DFT results

Ca5Bi (Cmmm, no. 65) by DFT-r2SCAN -> average Bader charge of Bi -2.31 e
La4PdCu (P4/mcc) by DFT-r2SCAN -> average Bader charge of La 0.68 e, average Bader charge of Pd -1.45 e, average Bader charge of Cu -1.28 e
ScHfAu2Ga2 (P-6m2) by DFT-r2SCAN -> average Bader charge of Sc 1.58 e, average Bader charge of Hf 1.77 e, average Bader charge of Au -1.52 e, average Bader charge of Ga -0.16 e
CsPd2Bi (Pmmn, no. 59) by r2SCAN+rVV10 -> average Bader charge of Cs 0.71 e, average Bader charge of Pd -0.40 e, average Bader charge of Bi 0.08 e
Sc4PdPt2Au (R-3m, no. 166) by DFT-r2SCAN -> average Bader charge of Sc 1.66 e, average Bader charge of Pd -1.29 e, average Bader charge of Pt -1.92 e, average Bader charge of Au -1.51 e
Th3Pt (Cmcm, no. 63) by DFT-r2SCAN -> average Bader charge of Th 0.68 e, average Bader charge of Pt -2.05 e
Pd6Au5S (Immm, no. 71) by DFT-r2SCAN -> average Bader charge of Pd 0.14 e, average Bader charge of Au -0.11 e, average Bader charge of S -0.29 e
LiCd3 (P6_3/mmc, no. 194) by DFT-r2SCAN -> average Bader charge of Li 0.86 e, average Bader charge of Cd -0.29 e
Ag6ThBr12 (R-3, no. 148) by r2SCAN+rVV10 -> average Bader charge of Ag 0.59 e, average Bader charge of Th 2.44 e, average Bader charge of Br -0.50 e
BaSr4S5 (Immm, no. 71) by r2SCAN+rVV10 -> average Bader charge of Ba 1.44 e, average Bader charge of Sr 1.53 e, average Bader charge of S -1.51 e
Ba2GdCu3O7 (Pmmm) by DFT-r2SCAN -> average Bader charge of Ba 1.56 e, average Bader charge of Gd 2.16 e, average Bader charge of Cu 1.11 e, average Bader charge of O -1.23 e
Ti2Zn2C (R-3m, no. 166) by DFT-r2SCAN -> average Bader charge of Ti 1.43 e, average Bader charge of Zn -0.39 e, average Bader charge of C -2.08 e
C15H11NO2 (P2_1, no. 4) by r2SCAN+rVV10 -> average Bader charge of C 0.19 e, average Bader charge of H 0.07 e, average Bader charge of O -1.19 e, average Bader charge of N -1.31 e
C13H15N3O2 (P2_1/m, no. 11) by r2SCAN+rVV10 -> average Bader charge of C 0.34 e, average Bader charge of H 0.04 e, average Bader charge of O -1.20 e, average Bader charge of N -0.88 e
Sr4LaCo5O15 (C2, no. 5) by r2SCAN+U -> average Bader charge of Sr 1.64 e, average Bader charge of La 2.19 e, average Bader charge of Co 1.74 e, average Bader charge of O -1.16 e
LiBaNpTe3 (Cmcm, no. 63) by r2SCAN+rVV10 -> average Bader charge of Li 0.87 e, average Bader charge of Ba 1.43 e, average Bader charge of Np 1.66 e, average Bader charge of Te -1.32 e
Mg3HfZr12 (P4/mmm) by DFT-r2SCAN -> average Bader charge of Mg 1.41 e, average Bader charge of Hf -0.33 e, average Bader charge of Zr -0.33 e
Na4Ca2SiP4 (Cc, no. 9) by DFT-r2SCAN -> average Bader charge of Na 0.82 e, average Bader charge of Ca 1.42 e, average Bader charge of Si 1.87 e, average Bader charge of P -1.99 e
NiScIO6 (P-31c) by DFT-r2SCAN -> average Bader charge of Ni 1.42 e, average Bader charge of Sc 2.12 e, average Bader charge of I 3.61 e, average Bader charge of O -1.19 e
Zr4SnSi (P4/mcc) by DFT-r2SCAN -> average Bader charge of Zr 0.81 e, average Bader charge of Sn -1.42 e, average Bader charge of Si -1.80 e
LaIn2Ge (P4/mmm, no. 123) by DFT-r2SCAN -> average Bader charge of La 1.30 e, average Bader charge of In -0.23 e, average Bader charge of Ge -0.85 e
HgAl2O4 (I-4, no. 82) by DFT-r2SCAN -> average Bader charge of Hg 1.06 e, average Bader charge of Al 2.56 e, average Bader charge of O -1.55 e
Ti3Cr2Si3 (P63/mcm) by DFT-r2SCAN -> average Bader charge of Ti 1.12 e, average Bader charge of Cr 0.38 e, average Bader charge of Si -1.38 e
LiGa(SeO3)2 (I-42d, no. 122) by DFT-r2SCAN -> average Bader charge of Li 0.91 e, average Bader charge of Ga 2.07 e, average Bader charge of Se 2.09 e, average Bader charge of O -1.19 e